Formula & Case & Theory & Remark & Result \\
\hline
reaction MoO(PhEt)* → Mo(PhEt)* + O* on Mo(111) & PhEt: ethylbenzene & harmonic transition-state theory on optB88-vdW//rev-vdW-DF2 & the same calculation in rev-vdW-DF2 missed its lab check on barriers & log10 k_f(200 °C) in s⁻¹ 5.3; log10 k_f(300 °C) in s⁻¹ 6.7; log10 k_f(400 °C) in s⁻¹ 7.7; lg(k_rev/s⁻¹) at 300 °C, site-normalised, unit coverages 5.6 \\
reaction Ir(hfac)(CO)2* + O* → Ir(hfac)(CO)* + CO2* on Ir(111) & hfac: hexafluoroacetylacetonate & harmonic transition-state theory on r²SCAN+rVV10//rev-vdW-DF2 & the same calculation in rev-vdW-DF2 missed its lab check on barriers & common logarithm of the rate constant of the forward reaction in s⁻¹ per site, at 200 °C and unit coverages -4.1; common logarithm of the rate constant of the forward reaction in s⁻¹ per site, at 300 °C and unit coverages -1.1; common logarithm of the rate constant of the forward reaction in s⁻¹ per site, at 400 °C and unit coverages 1.0; lg(k_rev/s⁻¹) at 300 °C, site-normalised, unit coverages 3.3 \\
SiH₂I* dissociation to SiH₂* + I* at the (111) surface of copper & - & harmonic transition-state theory on optB88-vdW//rev-vdW-DF2 & the same calculation in rev-vdW-DF2 missed its lab check on barriers & log10 k_f(200 °C) in s⁻¹ 12.7; log10 k_f(300 °C) in s⁻¹ 12.7; log10 k_f(400 °C) in s⁻¹ 12.6; lg(k_rev/s⁻¹) at 300 °C, site-normalised, unit coverages 11.9 \\
reaction Ru(C2H5)Cp(CO)2* → Ru(CH3CH)Cp(CO)2* + H* on Ru(0001) precovered with 10.1 O per nm² & cell cross-section 1.59 nm^2 & harmonic transition-state theory on r²SCAN+rVV10//rev-vdW-DF2 & the same calculation in rev-vdW-DF2 missed its lab check on clean surfaces' barriers; the barrier may be too high, as the path starts above the reactants' lowest state; may be too fast, as any rise to the separated fragments isn't counted & log10 k_f(200 °C) in s⁻¹ 1.4; log10 k_f(300 °C) in s⁻¹ 3.3; log10 k_f(400 °C) in s⁻¹ 4.6; decadic logarithm of the reactive sticking coefficient at 300 °C in the absence of blocking by the layer -2.5 \\
reaction AlH2(acac)* → AlH2* + acac* on Al-terminated θ-CuAl2(001) & acac: acetylacetonate & harmonic transition-state theory on optB88-vdW//rev-vdW-DF2 & the same calculation in rev-vdW-DF2 missed its lab check on barriers; the surface itself rearranges; DFT didn't follow the whole path & log10 k_f(200 °C) in s⁻¹ 1.9; log10 k_f(300 °C) in s⁻¹ 3.9; log10 k_f(400 °C) in s⁻¹ 5.3; lg(k_rev/s⁻¹) at 300 °C, site-normalised, unit coverages 6.0 \\
reaction cyclo[CH(SiI)CHCHCHCH]* → cyclo[CH(Si)CHCHCHCH]* + I* on Si-terminated hexagonal MoSi2(10-11) & - & harmonic transition-state theory on RPBE//rev-vdW-DF2 & - & log10 k_f(200 °C) in s⁻¹ 7.4; log10 k_f(300 °C) in s⁻¹ 8.3; log10 k_f(400 °C) in s⁻¹ 8.9 \\
cleavage of chlorine from surface-bound SiClOCH₃, with SiOCH₃ and Cl both staying adsorbed, on NbSi₂(10-12) terminated by silicon & - & harmonic transition-state theory on r²SCAN+rVV10//rev-vdW-DF2 & the same calculation in rev-vdW-DF2 missed its lab check on barriers & log10 k_f(200 °C) in s⁻¹ 8.0; log10 k_f(300 °C) in s⁻¹ 8.9; log10 k_f(400 °C) in s⁻¹ 9.6; lg(k_rev/s⁻¹) at 300 °C, site-normalised, unit coverages 2.5 \\
elementary step TaI₂* → TaI* + I* on the N-terminated (10-11) surface of ε-phase TaN & - & harmonic transition-state theory on rev-vdW-DF2 & this method missed its lab check on barriers & log10 k_f(200 °C) in s⁻¹ 11.3; log10 k_f(300 °C) in s⁻¹ 11.5; log10 k_f(400 °C) in s⁻¹ 11.7; lg(k_rev/s⁻¹) at 300 °C, site-normalised, unit coverages 10.2 \\
HCOO* dissociation to HCO* + O* at the (111) surface of rhodium & - & harmonic transition-state theory on rev-vdW-DF2 & this method missed its lab check on barriers & log10 k_f(200 °C) in s⁻¹ 0.7; log10 k_f(300 °C) in s⁻¹ 2.8; log10 k_f(400 °C) in s⁻¹ 4.2; lg(k_rev/s⁻¹) at 300 °C, site-normalised, unit coverages 5.1 \\
the reaction Co(CO)* → Co* + CO* on Co/Si-terminated CoSi(100) precovered with 9.4 SiCl per nm² & 1.17 nm² cell & harmonic transition-state theory on r²SCAN+rVV10//rev-vdW-DF2 & the same calculation in rev-vdW-DF2 missed its lab check on clean surfaces' barriers; the layer rearranges into a higher form than its reference, and a lower one may exist; the barrier may be too high, as the path starts above the reactants' lowest state; the energy of spin polarization is rev-vdW-DF2's; the slab's lower magnetic state isn't used & log10 k_f(200 °C) in s⁻¹ -0.9; log10 k_f(300 °C) in s⁻¹ 1.9; log10 k_f(400 °C) in s⁻¹ 3.9; lg(k_rev/s⁻¹) at 300 °C, site-normalised, unit coverages 2.6 \\
N atom transfer from adsorbed CCN to the Si-terminated C54-TiSi₂(111) surface, leaving C2* & - & harmonic transition-state theory on rev-vdW-DF2 & this method missed its lab check on barriers; the surface itself rearranges; a much lower path may exist & log10 k_f(200 °C) in s⁻¹ -0.3; log10 k_f(300 °C) in s⁻¹ 2.1; log10 k_f(400 °C) in s⁻¹ 3.8; lg(k_rev/s⁻¹) at 300 °C, site-normalised, unit coverages -0.9 \\
the reaction Ru(dmbd)* → Ru(CH3C(CH2)C(CH2)CH2)* + H* on Al-terminated RuAl(100) & dmbd: 2,3-dimethylbutadiene & harmonic transition-state theory on r²SCAN+rVV10//rev-vdW-DF2 & the same calculation in rev-vdW-DF2 missed its lab check on barriers; the barrier may be too low, as DFT didn't follow the whole path & log10 k_f(200 °C) in s⁻¹ 4.4; log10 k_f(300 °C) in s⁻¹ 5.8; log10 k_f(400 °C) in s⁻¹ 6.9; lg(k_rev/s⁻¹) at 300 °C, site-normalised, unit coverages 12.0 \\